Computed values

compound; symmetry; system; functional; atomic volume [Å³/atom]
triclinic Tl8K2Se5; #1; -; r²SCAN+rVV10; 31.0
tetragonal OsCo2Ta; #123; -; r²SCAN; 13.2
orthorhombic VTiLiO4; #74; -; r²SCAN; 10.3
La3Pt4Si4; Immm; -; r²SCAN; 20.4
CaMoN2; P63mc; -; r²SCAN; 11.3
monoclinic Cs4Si5; #8; non-spin-polarized; r²SCAN; 42.2
rhombohedral Zn4CsSbAs2; #166; -; r²SCAN; 25.0
trigonal ZnBe2P2; #164; -; r²SCAN; 13.6
rhombohedral Cd3Zn3B4O12; #146; -; r²SCANh; 11.4
orthorhombic UO2(OH)2·H2O; #30; non-spin-polarized; r²SCAN+rVV10; 11.3
HfTaRh2; P4/mmm; -; PBE; 16.7
hexagonal VZr5Sb3; #193; -; r²SCAN; 21.3
trigonal HfAl2S4; #156; -; r²SCAN+rVV10; 22.3
rhombohedral Be11C4N2; #166; -; r²SCAN; 7.1
orthorhombic TaCsS3; #33; -; r²SCAN+rVV10; 27.8
tetragonal YLuTl2Te4; #121; -; r²SCAN+rVV10; 34.3